Calculations on N on the O site in corundum (Al2O3) (total spin moment of 1 μB in the +4 charge state and 0 μB in the +3 charge state) with r²SCAN (remark: it has rearranged away from the named sites; the same atoms are lower as another defect; an unsure charge correction; one charge would lose its carrier to a band; from an extrapolated curve; such values missed their lab check) yield a structural relaxation energy of the q = +4 state from the atomic positions of the q = +3 state of 1.34 eV and a Huang–Rhys factor in charge state +4, starting from the geometry of charge state +3 of 21.

With HSE, we obtain for S on the C site next to a Si vacancy defect in 4H-SiC (at the h site of C and the k site of Si, spin moment 1 μB in charge state -1 and 0 μB in charge state -2) (remark: such values missed their lab check) a structural relaxation energy of the q = -1 state from the atomic positions of the q = -2 state of 0.37 eV, a Huang–Rhys factor in charge state -1, starting from the geometry of charge state -2 of 5.2, an effective phonon energy ħΩ in charge state -1, along the -1/-2 configuration coordinate of 62 meV, a structural relaxation energy of the q = -2 state from the atomic positions of the q = -1 state of 0.41 eV, a Huang–Rhys factor in charge state -2, starting from the geometry of charge state -1 of 5.6 and an effective phonon energy ħΩ in charge state -2, along the -1/-2 configuration coordinate of 66 meV.

With DD-r2SCAN, we obtain for S on the O site next to a H interstitial in low quartz (SiO2) (total spin moment of 1 μB in the 0 charge state and 0 μB in the -1 charge state, with a metastable structure in the -1 charge state) (remark: one charge is never the lowest (negative U); such values missed their lab check) a structural relaxation energy of the q = 0 state from the atomic positions of the q = -1 state of 2.77 eV and a structural relaxation energy of the q = -1 state from the atomic positions of the q = 0 state of 2.78 eV.

With r²SCAN, we obtain for a substitutional Al impurity next to a C interstitial in Si (total spin moment of 1 μB in the 0 charge state and 0 μB in the -1 charge state, with a metastable structure in the -1 charge state) (remark: such values missed their lab check) a structural relaxation energy of the q = 0 state from the atomic positions of the q = -1 state of 0.07 eV, a Huang–Rhys factor in charge state 0, starting from the geometry of charge state -1 of 2.4, an effective phonon energy ħΩ in charge state 0, along the 0/-1 configuration coordinate of 31 meV, a structural relaxation energy of the q = -1 state from the atomic positions of the q = 0 state of 0.07 eV, a Huang–Rhys factor in charge state -1, starting from the geometry of charge state 0 of 2.3 and an effective phonon energy ħΩ in charge state -1, along the 0/-1 configuration coordinate of 31 meV.

Calculations on Sr on the Hf site next to a Li interstitial in m-HfO2 (total spin moment of 1 μB in the +2 charge state and 0 μB in the +1 charge state) with DD-r2SCAN (remark: from an extrapolated curve; such values missed their lab check) yield a structural relaxation energy of the q = +2 state from the atomic positions of the q = +1 state of 1.21 eV and a Huang–Rhys factor in charge state +2, starting from the geometry of charge state +1 of 37.

With HISS, we obtain for P on the Si site next to a Si vacancy defect in zincblende SiGe (ordered compound, not a random alloy, M_tot(q = 0) = 1 μB, M_tot(q = -1) = 2 μB) (remark: the spin is unsure; the same atoms are lower as another defect; such values missed their lab check) a structural relaxation energy of the q = 0 state from the atomic positions of the q = -1 state of 0.18 eV, a Huang–Rhys factor in charge state 0, starting from the geometry of charge state -1 of 13, an effective phonon energy ħΩ in charge state 0, along the 0/-1 configuration coordinate of 14 meV, a structural relaxation energy of the q = -1 state from the atomic positions of the q = 0 state of 0.18 eV, a Huang–Rhys factor in charge state -1, starting from the geometry of charge state 0 of 12 and an effective phonon energy ħΩ in charge state -1, along the 0/-1 configuration coordinate of 15 meV.

Calculations on a H interstitial in 2H-WS2 (total spin moment of 1 μB in the 0 charge state and 0 μB in the -1 charge state) with HSE (remark: such values missed their lab check) yield a structural relaxation energy of the q = 0 state from the atomic positions of the q = -1 state of 0.11 eV, a Huang–Rhys factor in charge state 0, starting from the geometry of charge state -1 of 5.4, an effective phonon energy ħΩ in charge state 0, along the 0/-1 configuration coordinate of 21 meV, a structural relaxation energy of the q = -1 state from the atomic positions of the q = 0 state of 0.13 eV, a Huang–Rhys factor in charge state -1, starting from the geometry of charge state 0 of 5.7 and an effective phonon energy ħΩ in charge state -1, along the 0/-1 configuration coordinate of 23 meV.

Calculations on S on As's site next to a vacancy of As in zinc-blende GaAs (space group F-43m) (net spin 1 μB at charge +1 and 0 μB at charge 0) with HISS (remark: one charge is never the lowest (negative U); such values missed their lab check) yield a structural relaxation energy of the q = 0 state from the atomic positions of the q = +1 state of 0.43 eV.

Calculations on Ta on Cd's site in zinc-blende CdTe (space group F-43m) (net spin 1 μB at charge +2 and 2 μB at charge +1) with HSE (remark: such values missed their lab check) yield a structural relaxation energy of the q = +2 state from the atomic positions of the q = +1 state of 0.24 eV, a Huang–Rhys factor in charge state +2, starting from the geometry of charge state +1 of 17, an effective phonon energy ħΩ in charge state +2, along the +2/+1 configuration coordinate of 13 meV, a structural relaxation energy of the q = +1 state from the atomic positions of the q = +2 state of 0.26 eV, a Huang–Rhys factor in charge state +1, starting from the geometry of charge state +2 of 17 and an effective phonon energy ħΩ in charge state +1, along the +2/+1 configuration coordinate of 14 meV.

Calculations on La on the Hf site in HfZrO4 (space group Pc, monoclinic) (total spin moment of 3 μB in the +2 charge state and 2 μB in the +1 charge state) with r²SCAN (remark: the same atoms are lower as another defect; the spin is unsure; one charge would lose its carrier to a band; from an extrapolated curve; such values missed their lab check) yield a structural relaxation energy of the q = +2 state from the atomic positions of the q = +1 state of 0.61 eV and a Huang–Rhys factor in charge state +2, starting from the geometry of charge state +1 of 18.

Calculations on In on the Ga site next to a Ga vacancy defect in GaN (total spin moment of 2 μB in the +1 charge state and 3 μB in the 0 charge state) with DD-r2SCAN (remark: the same atoms are lower as another defect; may be a broken-symmetry spin state; the spin is unsure; such values missed their lab check) yield a structural relaxation energy of the q = +1 state from the atomic positions of the q = 0 state of 0.56 eV, a Huang–Rhys factor in charge state +1, starting from the geometry of charge state 0 of 16, an effective phonon energy ħΩ in charge state +1, along the +1/0 configuration coordinate of 29 meV, a structural relaxation energy of the q = 0 state from the atomic positions of the q = +1 state of 0.42 eV, a Huang–Rhys factor in charge state 0, starting from the geometry of charge state +1 of 12 and an effective phonon energy ħΩ in charge state 0, along the +1/0 configuration coordinate of 26 meV.

With r²SCAN, we obtain for Ge on the Si site next to P on the Si site in β-Si3N4 (space group P63/m, hexagonal) (total spin moment of 0 μB in the -1 charge state and 1 μB in the -2 charge state, with a metastable structure in the -2 charge state) (remark: it has rearranged away from the named sites; one charge is never the lowest (negative U); from an extrapolated curve; such values missed their lab check) a structural relaxation energy of the q = -2 state from the atomic positions of the q = -1 state of 1.13 eV and a Huang–Rhys factor in charge state -2, starting from the geometry of charge state -1 of 27.

Calculations on Ca on the Ga site next to a Ga vacancy defect in monoclinic Ga2O3 (on Ga bonded to 4 O at 1.84 Å on average and Ga bonded to 6 O at 2.00 Å on average, magnetization 2 μB per cell at charge 0 and 1 μB per cell at charge -1) with r²SCAN (remark: the same atoms are lower as another defect; the spin is unsure; such values missed their lab check) yield a structural relaxation energy of the q = 0 state from the atomic positions of the q = -1 state of 0.73 eV, a Huang–Rhys factor in charge state 0, starting from the geometry of charge state -1 of 19, an effective phonon energy ħΩ in charge state 0, along the 0/-1 configuration coordinate of 28 meV, a structural relaxation energy of the q = -1 state from the atomic positions of the q = 0 state of 1.04 eV, a Huang–Rhys factor in charge state -1, starting from the geometry of charge state 0 of 26 and an effective phonon energy ħΩ in charge state -1, along the 0/-1 configuration coordinate of 33 meV.

Calculations on Sb on the Zn site in ZnO (total spin moment of 0 μB in the +3 charge state and 1 μB in the +2 charge state, with a metastable structure in the +2 charge state) with HISS (remark: one charge is never the lowest (negative U); from an extrapolated curve; such values missed their lab check) yield a structural relaxation energy of the q = +2 state from the atomic positions of the q = +3 state of 0.88 eV and a Huang–Rhys factor in charge state +2, starting from the geometry of charge state +3 of 18.

Calculations on B on Be's site in wurtzite BeO (space group P63mc) (net spin 0 μB at charge +1 and 1 μB at charge 0) with DD-r2SCAN (remark: one charge is never the lowest (negative U); such values missed their lab check) yield a structural relaxation energy of the q = +1 state from the atomic positions of the q = 0 state of 3.99 eV.

With HISS, we obtain for N on the O site in rhombohedral LaAlO3 (total spin moment of 0 μB in the +3 charge state and 1 μB in the +2 charge state, with a metastable structure in the +3 charge state) (remark: a lower electronic state was found; one charge is never the lowest (negative U); from an extrapolated curve; such values missed their lab check) a structural relaxation energy of the q = +2 state from the atomic positions of the q = +3 state of 5.94 eV.

With HISS, we obtain for a H interstitial in cubic Y2O3 (space group Ia-3, cubic) (total spin moment of 1 μB in the 0 charge state and 0 μB in the -1 charge state, with a metastable structure in the 0 charge state) (remark: one charge is never the lowest (negative U); such values missed their lab check) a structural relaxation energy of the q = 0 state from the atomic positions of the q = -1 state of 1.49 eV, a Huang–Rhys factor in charge state 0, starting from the geometry of charge state -1 of 41, an effective phonon energy ħΩ in charge state 0, along the 0/-1 configuration coordinate of 33 meV, a structural relaxation energy of the q = -1 state from the atomic positions of the q = 0 state of 1.68 eV, a Huang–Rhys factor in charge state -1, starting from the geometry of charge state 0 of 44 and an effective phonon energy ħΩ in charge state -1, along the 0/-1 configuration coordinate of 35 meV.

Calculations on Si on the Ga site next to an In vacancy defect in InGaZnO4 (space group P2/m, monoclinic) (cation-ordered structure, In site coordinated by 6 O, average distance 2.19 Å, total magnetic moment 2 μB for q = +2 and 1 μB for q = +1) with DD-r2SCAN (remark: the same atoms are lower as another defect; such values missed their lab check) yield a structural relaxation energy of the q = +2 state from the atomic positions of the q = +1 state of 1.18 eV, a Huang–Rhys factor in charge state +2, starting from the geometry of charge state +1 of 37, an effective phonon energy ħΩ in charge state +2, along the +2/+1 configuration coordinate of 28 meV, a structural relaxation energy of the q = +1 state from the atomic positions of the q = +2 state of 1.29 eV, a Huang–Rhys factor in charge state +1, starting from the geometry of charge state +2 of 36 and an effective phonon energy ħΩ in charge state +1, along the +2/+1 configuration coordinate of 32 meV.